Calculated properties

compound  space group  case  method  remark  result
the reaction WO2Cl2(g) + 3/2 Si2H6(g) → W(s) + SiCl2(g) + 2 SiO(g) + 9/2 H2(g)  -  -  rev-vdW-DF2  this method missed its lab check, putting depositions too far uphill  electronic energy change of the reaction, ΔE 3.03 eV; ΔG_rxn (200 °C, each gas at 1 bar) -0.17 eV; ΔG_rxn (300 °C, each gas at 1 bar) -0.77 eV; ΔG_rxn (400 °C, each gas at 1 bar) -1.38 eV
3C-SiC (F-43m) with S on 3.12% of the C sites (1.5×10²¹ cm⁻³)  -  periodic array of neutral dopants, at the undoped r2SCAN lattice, no spin-orbit coupling  LAK on r2SCAN geometries  not checked against measurements; the mass is rough, as the band is strongly mixed  Fermi velocity relative to that of the undoped band, corrected for supercell zone folding 1.01
pre-reaction complex of the gas-phase protolysis HfF4 + (CH3)2NNH2 → Hf(CH3N(CH3)NH)F3 + HF  -  singlet spin state  ωB97M-V//ωB97X-D3(BJ)  not checked against measurements  ΔH(298 K) relative to separated reactants -117.3 kJ/mol
gaseous MoCpCl(CO)  -  name: carbonylchloro(cyclopentadienyl)molybdenum  binary-encounter-Bethe (BEB) theory on G0W0 levels//ωB97X-D3(BJ)  not checked against measurements  σ_ion (total, electron impact, 50 eV) 23.2 Å²; σ_ion (total, electron impact, 70 eV) 24.3 Å²; σ_ion (total, electron impact, 100 eV) 23.6 Å²; σ_ion (total, electron impact, 200 eV) 18.7 Å²; σ_ion (total, electron impact, 500 eV) 11.0 Å²; σ_ion (total, electron impact, 1000 eV) 6.65 Å²
one S atom on free-standing graphene with a single C vacancy whose 3 rim atoms are replaced by N  -  at the top of the permeation barrier  RPBE-D3(0) on r2SCAN+rVV10 geometries  bonds of the sheet break open  M_tot (spin) 0.91 μ_B
Ge(100)-(2×1):H (one H on each dimer atom) with 3.1 H per nm² replaced by Cl  -  A = 1.28 nm² per surface cell  HSE06//r2SCAN+rVV10  r2SCAN+rVV10 missed its lab check on level shifts  highest occupied energy level in the top half of the slab with respect to vacuum -6.16 eV; LUMO level of the upper half of the slab relative to vacuum -4.38 eV
the aqueous oxidation of the Si-H bond of Si(SiH3)3-H (a cluster model of silicon) by H2O2 with HF  -  3 further explicit waters, etchant at 1 mol/L, its parts already together, one-step oxidation  ωB97M-V/C-PCM//B3LYP-D4  this method missed its lab check; the change with temperature is unreliable  log10 of the reaction rate per bond in 1/s from the Eyring equation at 80 °C with the preassociated etchant complex at 1 M -11.1
β-Ga2O3  C2/m, #12  Zn–N defect pair (Zn_Ga–N_O), charge +2, spin 1, on the Ga site with 4 O at a mean 1.84 Å and the O site with 3 Ga at a mean 1.91 Å, about C1 symmetry, nucleus: N with 1 O at 1.27 Å and 1 Zn at 2.20 Å, part of the defect and with the most spin  PBEsol on HSE06 geometries  the ground state is unsure  isotropic ¹⁴N hfcc 15.5 MHz; dipolar hyperfine coupling T of ¹⁴N (A∥ = A_iso + 2T) -16.8 MHz; ¹⁴N nuclear quadrupole coupling constant 2.23 MHz; N↑ − N↓ in the atom's Voronoi cell 1.205 electrons
Ir(111) (clean)  -  band of the C-C stretch of CH bonded to two C and Pt (the 2nd highest in wavenumber of 3 such; one mode per cell) at the reacting site after the step Pt(MeCp)Me3 → C9H15Pt* + H* (Pt(MeCp)Me3 dissociates at a C-H bond of the ring's methyl), A_cell = 1.0 nm²  r2SCAN+rVV10  not checked against measurements; the product may have lower forms  out-of-plane IR intensity per cell 4.2 km/mol
ZrC  Fm-3m, #225  vacancy-mediated migration of Cd, substitutional on the Zr site, paired with V_Zr  RPBE on r2SCAN geometries  the same calculation in r2SCAN missed its lab check; an upper bound; a lower path may be missing  Q at fixed vacancy concentration 1.75 eV
AlClI2(ads) → AlI2(ads) + Cl(ads) over Cl-precovered (6.6 per nm²) Al/Co-terminated CoAl(110)  -  lateral cell area: 0.91 nm²  harmonic transition-state theory on r2SCAN+rVV10//rev-vdW-DF2  the same calculation in rev-vdW-DF2 missed its lab check on clean surfaces' barriers; the energy of spin polarization is rev-vdW-DF2's; the program warned about an electronic state; the layer rearranges into a higher form than its reference, and a lower one may exist; any barrier to entering the layer is left out; no saddle was found on the path; the slab's lower magnetic state isn't used; may be too fast, as any rise to the separated fragments isn't counted  log10 of the reactive sticking coefficient at 300 °C, neglecting site blocking by the layer -1.6
VSi2  P6222  free-standing 1.05 nm thick (0001) film, 5 atomic layers  RPBE on rescaled r2SCAN geometries  this method missed its lab check on elements' work functions  work function Φ 3.96 eV
diffusion of the Ru self-interstitial along the coincidence interface of RuAl(110) with N-terminated TiN(111)  -  periodic interface cell with 13:21 surface cells, 11.3° between the lattices, TiN strain 1.7% × -1.2%  r2SCAN meta-GGA  this method missed its lab check; an idealized interface; metastable, as the host can rebuild around the defect  Em along [001] 1.50 eV; Em along [1-10] 1.50 eV; lowest-direction migration energy relative to bulk 1.42 eV; migration barrier in the easiest direction minus the bulk's, plus the segregation energy 0.20 eV
As-substituted Si dangling-bond site (two Si and one O back-bonds) near the Al2O3/Si(001) interface  -  0.6 Å from the bottom Al2O3/Si(001) interface (interface 2), on the Si side  TASK  one site in one model; shallow levels aren't counted  equilibrium charge state at EF = E_VBM of Si -1 e; equilibrium defect charge for the Fermi level at EC of Si -2 e
Pt(111) (clean surface)  -  surface Pt atom (bonded to 9 Pt, and to Al of the adsorbate; 0.1 Å above the adsorbate-free surface's top heavy atom; one of 2 alike) beside the adsorbed product of the step AlCl3 → AlCl2* + Cl*, coverage 0.94 × 10¹⁴ cm⁻²  r2SCAN+rVV10  the program warned about the relaxation's electronic state; the product may have lower forms  shortest Pt-Pt bond distance 2.71 Å; length of the longest platinum–platinum bond 2.87 Å; r(Pt_surf–Al_ads) 2.42 Å
clean β-Mo2N-structure W2N(001), tetragonal phase  -  ordered monolayer of the phosphonic acid C18H39O3P (R-PO(OH)2 → RPO3H* + ½ H2, R = octadecyl), packing density 3.64 molecules/nm², 2 per supercell  optB88-vdW on rev-vdW-DF2 geometries  not checked against measurements; the uncoated surface has a lower, rebuilt form  SAM formation energy per molecule vs the unfunctionalized surface and gas-phase precursor (negative if exothermic) -5.62 eV
Si(OH)3-SiH(SiH3)2 + CH3CO3H reaction (aqueous Si-Si oxidation, cluster model of Si)  -  explicit solvation by 3 extra waters, 1 molar etchant, oxidation in more than one elementary step  ωB97M-V/SMD//B3LYP-D4  this method missed its lab check  ΔE‡_elec(gas) contribution to ΔG‡ (25 °C) -3.2 kJ/mol; continuum solvation contribution to the Gibbs energy of activation at 25 °C 5.5 kJ/mol; ΔZPVE term in ΔG‡ (25 °C) 7.5 kJ/mol; finite-temperature enthalpy correction to the Gibbs free energy barrier (without ZPVE) at 25 °C -1.8 kJ/mol; entropy correction (-TΔS) to the Gibbs activation energy at 25 °C 60.4 kJ/mol
shorted metal-ferroelectric-metal structure of Pca2_1 Hf0.5Zr0.5O2(001) with O-terminated RuO2(100) as top and bottom electrodes  -  8 cation planes thick, ordered alloy, rutile RuO2 strained to fit the film, abrupt single-domain model, polarization counted from cubic fluorite, with 1/2 N added for each outermost cation at its top interface  r2SCAN+rVV10  not checked against measurements; sensitive to spin  ΦBn(P↑) − ΦBn(P↓), averaged over both interfaces 0.80 eV
α-cristobalite SiO2(101) with 4.9 NH2 per nm²  -  etch step (*O)SiF3 + HF(g) + NH3(g) → *OH + NH3(g) + SiF4(g) (HF breaking the last Si-O back bond, with NH3 as the proton's relay; once the site has reacted with 2 HF), 1.63 nm² cell  HSE06-D3(BJ)//r2SCAN+rVV10 with a CCSD(T) cluster correction  not checked against measurements; a better way to the gas may need less; the surface is metastable, as it has a lower form  E(both gaseous products desorbed) − E(both adsorbed) 1.09 eV
a-In-Ga-O (cation ratio In:Ga = 1:2)  -  O atom (of those within 4 Å) whose 1s level changes most at an O vacancy (charge 0)  LAK with a full core hole on r2SCAN geometries  such values missed their lab check; a learned potential made the glass; some sites may ionize in a larger cell; some sites include a lasting rearrangement of the glass  chemical shift of the O K absorption edge onset relative to the same atom with no defect (top of the range over 33 sites) 0.55 eV; SD (1σ) of the shift in O K-edge XANES onset energy over 33 sites 0.36 eV; ΔE_onset(O K-edge), defect minus pristine at the same atom, mean of 4 sites bonded to 3 Ga -0.16 eV; O K-edge XAS onset shift vs. the same atom without the defect (mean of the 9 sites with 2 In and 1 Ga nearest neighbors) -0.38 eV; O K-edge XAS onset shift vs. the same atom without the defect (mean of the 3 sites with 2 In and 2 Ga nearest neighbors) -0.04 eV; O K-edge XAS onset shift vs. the same atom without the defect (mean of the 14 sites with 1 In and 2 Ga nearest neighbors) -0.21 eV
interstitial O near the Al2O3/Ga-terminated GaAs(001) interface  -  0.5 Å into the GaAs from interface 2, the lower cation-terminated (001) face of GaAs against Al2O3, bonded to 1 As + 1 Ga at charge 0, bonded to 1 Al + 2 Ga at charge -2  HISS  one site in one model; shallow levels aren't counted; its depth differs with its charge  lowest-energy charge state with the Fermi level at the GaAs valence band edge 0.00 e; stable charge state for the Fermi level at the GaAs conduction band minimum -2 e
bare Ta(110)  -  surface Ta atom (bonded to 10 Ta, and to 2 C and W of the adsorbate; level with the adsorbate-free surface's top heavy atom; one of 2 alike) beside the adsorbed product of the step W(CO)5* → W(CO)4* + CO* (earlier: W(CO)6 dissociates at its bond to CO), coverage 0.81 per nm²  r2SCAN+rVV10  the product may have lower forms  shortest Ta-Ta bond distance 2.72 Å; length of the longest tantalum–tantalum bond 3.60 Å; shortest Ta–C_ads bond distance 2.15 Å; largest Ta(surface)–C(adsorbate) bond distance 2.21 Å; r(Ta_surf–W_ads) 2.65 Å
monoclinic HfO2  P2_1/c, #14  Y–Mg defect pair (Y_Hf–Mg_Hf), charge state -1  r2SCAN meta-GGA  -  Bader charge of one O atom 3.0 Å from the defect center -1.37 e; mean Bader charge per atom for 2 O atoms lying 3.1 Å from the defect center -1.34 e; Bader charge of one O atom 3.2 Å from the defect center -1.32 e; Bader charge of one O atom 3.8 Å from the defect center -1.38 e; Bader charge of one O atom 3.9 Å from the defect center -1.36 e; Bader charge of one Hf atom 4.4 Å from the defect center 2.64 e
a-In-Zn-O (cation ratio In:Zn = 1:3)  -  O atom (bonded to 1 In and 3 Zn; 2.79 Å from the defect) at an O vacancy holding one H (charge -1; as H on metal; the missing O was bonded to 2 In and 1 Zn; nearest metals Zn at 1.9 Å, In at 2.1 Å, In at 2.2 Å, Zn at 2.6 Å and Zn at 2.9 Å)  HSE06 on r2SCAN geometries  such values missed their lab check; a learned potential made the glass; it may ionize in a larger cell; metals trap two of the electrons, and in HSE06 such forms are almost never as stable as charge +1  C_Q(¹⁷O) 3.08 MHz
bilayer of HfSSe (S-Hf-Se from the bottom) sliding from AbC AbC to AbC BcA stacking  -  anion positions in capital letters, lowest atomic plane first  DFT-LDA  not checked against measurements  a (fixed at the monolayer value) 3.618 Å; change in the electrostatic potential step (top vacuum minus bottom vacuum) -64.1 mV; out-of-plane 2D switchable polarisation (magnitude of ΔPz/2) 0.284 pC/m; energy barrier for sliding out of AbC AbC stacking 39.72 meV per unit cell; sliding barrier per area out of AbC AbC stacking 3.503 meV/Å^2; sliding barrier starting from the AbC BcA stacking configuration 1.20 meV per unit cell
the aqueous cleavage of the Si-Si bond of SiF2-Si on an edge of a ten-atom cage cut from silicon and capped with H, as on a (100) face (a cluster model of silicon) by acid hydrolysis with H3O⁺  -  3 further explicit waters, etchant at 1 mol/L, associative path  r2SCAN-D4/SMD//B3LYP-D4  this method missed its lab check; probably too high, as the hydronium must stay beside the bond  Gibbs energy change ΔG for forming the prereaction complex from the separated reactants at 25 °C 38.4 kJ/mol; Gibbs free energy at 25 °C of adduct intermediate Int1 referenced to the infinitely separated reactants 71.4 kJ/mol; G(INT2, adduct) − G(separated reactants) at 25 °C 84.0 kJ/mol; relative free energy ΔG of the bond-cleaved intermediate Int3 bearing a new group on the centre at 25 °C (separated reactants taken as zero) 109.6 kJ/mol; G(product complex) − G(separated reactants) at 25 °C -46.4 kJ/mol
AlN  -  Hf–Be defect pair (Hf_Al–Be_Al), most stable configuration of each charge state  DD-r2SCAN  not checked against measurements  acceptor level (0/-) above Ev 5.90 eV; ∂(ε(0/-1) − E_VBM)/∂P 12 meV/GPa; rate of change with pressure of EC − ET for the (0/-1) level 32 meV/GPa
reaction Ti(N(CH3)2)3Cp(g) + 1/2 Si2H6(g) → TiSi(s) + 3 CH3NCH2(g) + 5/2 C2H4(g) + 1/2 H2(g)  -  -  r2SCAN+rVV10//rev-vdW-DF2  this method missed its lab check, putting depositions too far uphill  electronic energy change of the reaction, ΔE 4.45 eV; ΔG_rxn (200 °C, each gas at 1 bar) 0.86 eV; ΔG_rxn (300 °C, each gas at 1 bar) 0.17 eV; ΔG_rxn (400 °C, each gas at 1 bar) -0.52 eV
HfZrO4  Pc, #7  Sc–C defect pair (Sc_Hf–C_O), polar orthorhombic phase, Hf and Zr in alternate (001) planes, charge +2, at a 3-fold site of O, C1 symmetry, local vibrational mode: the highest of 2, mainly a stretch of O-C  r2SCAN meta-GGA  its lab check passed, but had no case like this  harmonic isotope shift ν(¹³C) − ν(¹²C) for substitution of the defect C atom -28.5 cm⁻¹; harmonic wavenumber shift Δν for ¹⁸O-for-¹⁶O substitution at one oxygen atom 1.36 Å from the defect's carbon -19.9 cm⁻¹
MgO  -  vacancy–Al defect pair (V_Mg–Al_Mg), charge +1, spin 1, about C2v symmetry, nucleus: O with 5 Mg at 2.14 to 2.23 Å, with the most spin, mean of 2 alike  HSE06 hybrid DFT  -  ¹⁷O A_iso -23.3 MHz; ¹⁷O dipolar hyperfine coupling T (A∥ = a_iso + 2T) -59.1 MHz; e²qQ/h for ¹⁷O -14.9 MHz; η 0.00; N↑ − N↓ in the atom's Voronoi cell 0.799 electrons; s-orbital spin population in the atom's PAW sphere 0.012 electrons
vacuum-separated Hf0.5Zr0.5O2 (001) slab containing 6 cation layers and constructed from the monoclinic structure (space group P21/c)  -  Hf and Zr in alternate planes, 2×1 cell, bare, doped with 1 La for Hf and 1 F for O per 53 Å² cell, dopants in the middle layers  LDA on r2SCAN+rVV10 geometries  not checked against measurements  solution energy of La taking up hexagonal La2O3 and HF and giving off monoclinic HfO2 and H2O -0.716 eV per La
a-SrTiO3  -  reaction Ti-O + HCl → Ti-Cl + H-O of one molecule with one Ti-O bond, lowest of all such bonds tested  PBE0-D3(BJ) on r2SCAN+rVV10 geometries  the same calculation in r2SCAN+rVV10 missed its lab check on reaction energies; a learned potential made the glass; the search is unsure in glasses with a metal; the attacked bond doesn't fully break; includes a lasting rearrangement of the glass  ΔE_rxn (vs. free molecule + empty glass, negative = favourable) -1.62 eV